Simulation summary

One impact of a neutral 25 eV Kr atom on rearranged form of amorphous SiO2 with F (incident along the normal, on a line that passes 0.56 Å from F 1.4 Å below the top and 0.92 Å from Si 2.3 Å below the top, slab at 0 K) was studied in r2SCAN molecular dynamics (remark: the slab is thin for this impact; one trajectory, not a mean; a learned potential made the glass), where its greatest depth of the Kr (below the host's highest atom, negative above it) equals 2.38 Å.
Substitutional vanadium on the Si site in Si2CN4 (space group #41) was studied in DFT (r2SCAN), where its Bader charge of the V atom (defect charge +1) equals 2.09 e, its Bader charge of the V atom (defect charge 0) equals 1.97 e, its Bader charge of the V atom (defect charge -1) equals 1.78 e and its Bader charge of the V atom (defect charge -2) equals 1.47 e.
Within DFT (PBEsol), diffusion of the interstitial F along the coincidence interface of Al3Sc(111) with Ta-terminated WC-type TaN(0001) (domain-matched at 1:4 surface unit cells, 0° twist, TaN carrying strains of -1.6% and -1.6%) (remark: the same calculation in r2SCAN missed its lab check; an idealized interface) is found to have a migration barrier (along [10-1]) of 0.49 eV, a migration barrier (along [-12-1]) of 0.49 eV, a migration barrier in the easiest direction minus the bulk's of -0.01 eV and a migration barrier in the easiest direction minus the bulk's, plus the segregation energy of -0.24 eV.
interstitial H near the GeO2/Ge(111) interface (on the a-GeO2 side, 5.8 Å from interface 1, bonds to O: 1 at charge +1, 1 at charge -1) was studied in hybrid DFT (HSE06) (remark: one site in one model; includes a wider rearrangement of the stack; the H stays a proton, with its electrons on the stack's own atoms; its depth differs with its charge; this method missed its lab check), where its effective correlation energy U (charge 0) equals -0.86 eV.
A Zn atom (neighbours O at 1.97, 2.01, 2.02 and 2.24 Å; nearest metal Ga at 2.97 Å; 2.05 Å from the defect) at an O vacancy holding one H (charge 0; as H on metal; the missing O was bonded to 1 In, 2 Ga and 1 Zn; nearest metals Ga at 1.9 Å, Zn at 2.1 Å, Ga at 2.5 Å, In at 2.7 Å and Ga at 3.3 Å) in amorphous indium gallium zinc oxide with an atomic ratio of In:Ga:Zn = 2:3:1 was studied in DFT (r2SCAN) (remark: a learned potential made the glass; it may ionize in a larger cell; this form is never the stable one in HSE06), where its net s spin on the atom (in its PAW sphere) equals 0.033 electrons, its net p spin on the atom (in its PAW sphere) equals 0.024 electrons and its net d spin on the atom (in its PAW sphere) equals 0.005 electrons.
An O atom (bonded to 4 Zn; 2.20 Å from the defect) at interstitial H (charge -1; as a hydroxyl; nearest metals Zn at 2.2 Å, Zn at 2.3 Å, Zn at 2.4 Å, Zn at 2.4 Å and Zn at 2.5 Å) in amorphous InZnO_x (In/Zn = 1/5) was studied in DFT (r2SCAN) (remark: not checked against measurements; a learned potential made the glass; metals trap two of the electrons, and in HSE06 such forms are almost never as stable as charge +1; includes a lasting rearrangement of the glass; without the cell's charged background, about 0.2 eV higher per unit of positive charge; with the core hole its sign may differ), where its initial-state O 1s binding-energy shift (relative to its element's mean in the defect-free film) equals 0.06 eV and its initial-state O 1s binding-energy shift (relative to the same atom without the defect) equals -0.53 eV.
Within PBEsol on r2SCAN geometries, substitutional Ni in Ag (space group #225) (remark: not checked against measurements) is found to have a solution energy (against bulk Ni) of 0.74 eV.
F-43m BP with [Si_P] = 2.7×10²¹ cm⁻³ (6.25% of P sites) (periodically doped with neutral impurities, r2SCAN cell parameters from before doping, excluding SOC) was studied in TASK on r2SCAN geometries (remark: not checked against measurements), where its Fermi level below the valence band edge (undoped host with as many holes in rigid bands) equals 0.623 eV and its density of states at the Fermi level (undoped host with as many holes in rigid bands) equals 7e+21 per eV per cm³.
Si2H6* → SiH3SiH2* + H* on Ru(10-15) with 2.4 Me-amd per nm² (1.69 nm² cell, Me-amd: N,N'-dimethylacetamidinate) was studied in harmonic transition-state theory on r2SCAN+rVV10//rev-vdW-DF2 (remark: the same calculation in rev-vdW-DF2 missed its lab check on clean surfaces' barriers; an adsorbate has partly split; an adsorbed state may be short-lived), where its log10 of the backward rate constant in s⁻¹ (300 °C, per site at unit coverages) equals 7.9.
Within DD-r2SCAN, interstitial H neighboring substitutional Ti on the Mg site in magnesium oxide (MgO) (space group #225) (charge-state-specific ground-state geometry) (remark: not checked against measurements) is found to have a transition level above valence band (+1/0) of 4.94 eV, a pressure coefficient of the transition level's height above the valence band (+1/0) of 17 meV/GPa and a pressure coefficient of the transition level's depth below the conduction band (+1/0) of 48 meV/GPa.
Within r2SCAN with HSE06 band edges, substitutional Ag on the Zr site in lead zirconium titanium oxide (Pb2ZrTiO6) (space group #160) (remark: a further charge may be stable) is found to have a lowest stable charge of -3 e.
W(NtBu)2(NMe2)2 adsorbed on fluorinated bixbyite Y2O3(111), with 3.1 bridging F per nm² (coverage 0.52 per nm², intact) was studied in RPBE-D3//r2SCAN+rVV10 (remark: not checked against measurements), where its adsorption energy (negative if bound) equals -1.52 eV.
Within DFT (r2SCAN), Mn substituting for Si at the 90° Shockley partial in Si (space group #227) (Burgers vector 1/6⟨112⟩, line along ⟨110⟩, glide plane (111), core structure: glide set, with the single-period reconstruction, one defect per 15.4 Å of line) (remark: not checked against measurements) is found to have a transition level above the bulk valence band (0/-1, at the core) of 0.48 eV, a transition level above the bulk valence band (+1/0, in the bulk) of 0.17 eV and a transition level above the bulk valence band (0/-1, in the bulk) of 0.51 eV.
Substitutional C on the In site in indium aluminum phosphide (InAlP2) (space group #115) was studied in DD-RSH-CAM (remark: a charge may not be stable; this method missed its lab check), where its transition level above valence band (+1/0) equals 1.45 eV, its transition level below conduction band (+1/0) equals 0.92 eV, its transition level above valence band (0/-1) equals 1.62 eV and its transition level below conduction band (0/-1) equals 0.76 eV.
Within r2SCAN on HSE06 geometries, substitutional Ge on the Al site neighboring substitutional Ca on the Al site in wurtzite AlN (charge +1, spin 1/2, about C1 symmetry, nucleus: N with 4 Al at 1.86 to 1.91 Å, 2.79 Å from the atom with the most spin) is found to have a quadrupole coupling eQVzz/h of ¹⁴N of 0.13 MHz and a net spin on the atom (in its Voronoi cell) of 0.061 electrons.
a shorted capacitor of tetragonal (P4mm) PbZr0.5Ti0.5O3 (001) between VN(001) electrodes (17 cation planes thick, ending in (Zr,Ti)O2, ordered alloy, rock-salt VN strained to fit the film, abrupt single-domain model) was studied in r2SCAN+rVV10 (remark: not checked against measurements; carriers spilled into the film in r2SCAN+rVV10, so barriers and fields reflect a pinned band edge, not the interface), where its out-of-plane zero-field polarization of the structure in the film's middle equals 79.1 μC/cm².